Computed values

Within r²SCAN+rVV10, a (310)-oriented surface of MgLu2Te4 (space group No. 227) is found to have a surface energy of 0.7 J/m².